{"formula": "TiNi4", "sg": "I4/m", "case": "(110) surface, 4.0 Å film", "xc": "MACE-MPA-0 (machine-learned potential)", "surface energy σ [J/m²]": 2.27}
{"formula": "Ga3 Ge2 La3 Pd1 (10-10) surface", "sg": "No. 189", "case": "d_slab = 18.8 Å", "xc": "MACE-MPA-0 (machine-learned potential)", "surface energy σ [J/m²]": 0.79}
{"formula": "Ti4Ru", "sg": "R-3m", "case": "(10-10) surface, 6.4 Å film", "xc": "r²SCAN", "surface energy σ [J/m²]": 2.48}
{"formula": "Fe2 P1 (100) surface", "sg": "No. 62", "case": "d_slab = 11.0 Å", "xc": "r²SCAN", "remark": "doubtful: it includes the strain energy of another functional's geometry", "surface energy σ [J/m²]": 1.56}
{"formula": "Y3PdZn3Ge2", "sg": "P-62m", "case": "(10-10) surface, 5.9 Å film", "xc": "GGA-PBEsol", "surface energy σ [J/m²]": 1.52}
{"formula": "Au1 C1 Zr2 (100) surface", "sg": "No. 63", "case": "d_slab = 4.9 Å", "xc": "GGA-PBEsol", "surface energy σ [J/m²]": 2.40}
{"formula": "Cr2 O6 Re1 (100) surface", "sg": "No. 136", "case": "d_slab = 9.0 Å", "xc": "r²SCAN", "surface energy σ [J/m²]": 1.69}
{"formula": "LaCu2InO4", "sg": "P-3m1", "case": "(11-20) surface, 5.4 Å film", "xc": "GGA-PBEsol", "surface energy σ [J/m²]": 0.71}
{"formula": "Ta3Al2C", "sg": "P4132", "case": "(001) surface, 3.5 Å film", "xc": "r2SCAN+SOC", "surface energy σ [J/m²]": 3.02}
{"formula": "Ag2 In1 Sr2 (010) surface", "sg": "No. 15", "case": "d_slab = 12.2 Å", "xc": "HSE12s", "remark": "doubtful: it includes the strain energy of another functional's geometry", "surface energy σ [J/m²]": 0.69}
{"formula": "Co1 Ti1 (100) surface", "sg": "No. 62", "case": "d_slab = 10.4 Å", "xc": "GGA-PBEsol", "surface energy σ [J/m²]": 2.53}
{"formula": "Fe2 Si2 U1 (100) surface", "sg": "No. 139", "case": "d_slab = 3.9 Å", "xc": "SevenNet-0 (machine-learned potential)", "surface energy σ [J/m²]": 1.88}
{"formula": "Ag2 Sr1 Te2 (100) surface", "sg": "No. 139", "case": "d_slab = 4.2 Å", "xc": "DFT-LDA", "surface energy σ [J/m²]": 0.62}
{"formula": "Al1 Ni4 (001) surface", "sg": "No. 87", "case": "d_slab = 5.3 Å", "xc": "DFT-LDA", "remark": "doubtful: it includes the strain energy of another functional's geometry", "surface energy σ [J/m²]": 2.80}
{"formula": "RaF2", "sg": "Fm-3m", "case": "(110) surface, 4.5 Å film", "xc": "GGA-PBEsol", "surface energy σ [J/m²]": 0.37}
{"formula": "B4 Dy1 Mo1 (010) surface", "sg": "No. 55", "case": "d_slab = 11.6 Å", "xc": "PET-OMat-S (machine-learned potential)", "surface energy σ [J/m²]": 2.46}
{"formula": "Ru1 Ta8 (110) surface", "sg": "No. 139", "case": "d_slab = 20.7 Å", "xc": "MACE-MPA-0 (machine-learned potential)", "surface energy σ [J/m²]": 2.53}
{"formula": "B1 Cu1 Se2 (010) surface", "sg": "No. 33", "case": "d_slab = 7.3 Å", "xc": "HSE", "surface energy σ [J/m²]": 0.20}
{"formula": "Ca1 Ga4 Ti2 (100) surface", "sg": "No. 139", "case": "d_slab = 3.4 Å", "xc": "GGA-PBEsol", "surface energy σ [J/m²]": 1.62}
{"formula": "Co1 Pt5 (10-10) surface", "sg": "No. 189", "case": "d_slab = 12.3 Å", "xc": "HISS", "remark": "doubtful: it includes the strain energy of another functional's geometry", "surface energy σ [J/m²]": 1.34}
{"formula": "Bi2AsS", "sg": "R-3m", "case": "(11-20) surface, 8.0 Å film", "xc": "TM", "remark": "doubtful: it includes the strain energy of another functional's geometry", "surface energy σ [J/m²]": 0.43}
{"formula": "Ti2Mo2N3", "sg": "I4/mmm", "case": "(100) surface, 10.5 Å film", "xc": "vdW-DF3-opt1", "remark": "doubtful: it includes the strain energy of another functional's geometry", "surface energy σ [J/m²]": 2.05}
{"formula": "Ba2 O5 Rb1 Ta1 (100) surface", "sg": "No. 71", "case": "d_slab = 8.1 Å", "xc": "MACE-MPA-0+D3(BJ) (machine-learned potential)", "surface energy σ [J/m²]": 0.72}
{"formula": "Al5 Ni4 Ta1 (110) surface", "sg": "No. 123", "case": "d_slab = 8.0 Å", "xc": "GGA-PBEsol", "surface energy σ [J/m²]": 1.96}
{"formula": "Hf2Ti2C3N", "sg": "R-3m", "case": "(11-20) surface, 6.3 Å film", "xc": "MACE-MPA-0 (machine-learned potential)", "surface energy σ [J/m²]": 2.88}
{"formula": "Y2FeC2", "sg": "C2/m", "case": "(001) surface, 16.9 Å film", "xc": "HSE", "remark": "doubtful: it includes the strain energy of another functional's geometry", "surface energy σ [J/m²]": 1.90}
{"formula": "Bi1 Mg8 (100) surface", "sg": "No. 139", "case": "d_slab = 14.6 Å", "xc": "SevenNet-0 (machine-learned potential)", "surface energy σ [J/m²]": 0.52}
{"formula": "O3-type NaCoO2 (11-20) surface", "case": "d_slab = 8.7 Å", "xc": "PET-OMat-S+D3(BJ) (machine-learned potential)", "surface energy σ [J/m²]": 1.55}
{"formula": "ScHf4N4", "sg": "I4/m", "case": "(001) surface, 6.7 Å film", "xc": "GGA-PBEsol", "surface energy σ [J/m²]": 1.70}
{"formula": "Ge4 Pd3 (11-20) surface", "sg": "No. 166", "case": "d_slab = 3.9 Å", "xc": "GGA-PBEsol", "surface energy σ [J/m²]": 1.02}
{"formula": "K2LiGaAs2", "sg": "Cmce", "case": "(110) surface, 4.8 Å film", "xc": "MACE-MPA-0 (machine-learned potential)", "surface energy σ [J/m²]": 0.38}
{"formula": "W", "sg": "Pm-3n", "case": "(311) surface, 3.6 Å film", "xc": "CHGNet 0.3.0 (machine-learned potential)", "surface energy σ [J/m²]": 2.84, "lab value": "W (Im-3m): mean surface energy 2.8 J/m² (solid-vapor surface)"}